r2SCAN+rVV10 predicts that a short-circuited TiC(111)/HfO2(001)/TiC(111) capacitor with a polar Pca2_1 film and Ti-terminated electrodes (8 cation planes thick, rock-salt TiC strained to fit the film, abrupt single-domain model, polarization counted from cubic fluorite, at the interface that the polarization points away from) (remark: not checked against measurements; the film became distorted at an interface) has a surface density of contacts between the film's O and the electrode's Ti of 22.9 per nm², a smallest interatomic separation between film-side O and electrode-side Ti of 2.08 Å, an interatomic distance averaged over O(film)···Ti(electrode) contacts of 2.19 Å, a surface density of contacts between the film's Hf and the electrode's Ti of 26.7 per nm², a smallest interatomic separation between film-side Hf and electrode-side Ti of 2.97 Å and an interatomic distance averaged over Hf(film)···Ti(electrode) contacts of 3.46 Å.
r2SCAN+rVV10 gives a shorted capacitor of polar (Pca21) Hf0.5Zr0.5O2 (001) between Ti-ended TiN(111) electrodes (8 cation planes thick, ordered alloy, rock-salt TiN strained to fit the film, abrupt single-domain model, polarization counted from cubic fluorite, with 1/2 O removed and 1/2 F added for each outermost cation at its top interface, polarized toward the top interface, at the interface that the polarization points toward) (remark: not checked against measurements; the film reconstructed here) a surface density of contacts between the film's O and the electrode's Ti of 11.4 per nm², a smallest interatomic separation between film-side O and electrode-side Ti of 2.06 Å, an interatomic distance averaged over O(film)···Ti(electrode) contacts of 2.15 Å, a surface density of contacts between the film's F and the electrode's Ti of 3.8 per nm², a smallest interatomic separation between film-side F and electrode-side Ti of 2.11 Å and an interatomic distance averaged over F(film)···Ti(electrode) contacts of 2.19 Å.
r2SCAN+rVV10 gives an MFM capacitor of tetragonal (P4mm) KNbO3 (001) with its TiN(001) top and bottom electrodes shorted (16 cation planes thick, ending in NbO2 below and KO above, rock-salt TiN strained to fit the film, started as one domain, polarized toward the top interface, polarity named as it started, at the interface that the polarization points toward) (remark: not checked against measurements; the electrode is strained by up to 6.0%; the film split into two opposed domains, so its polarization and field are only means) a surface density of contacts between the film's O and the electrode's Ti of 6.3 per nm², a smallest interatomic separation between film-side O and electrode-side Ti of 1.76 Å, an interatomic distance averaged over O(film)···Ti(electrode) contacts of 1.76 Å, a surface density of contacts between the film's K and the electrode's Ti of 31.7 per nm², a smallest interatomic separation between film-side K and electrode-side Ti of 3.04 Å and an interatomic distance averaged over K(film)···Ti(electrode) contacts of 3.44 Å.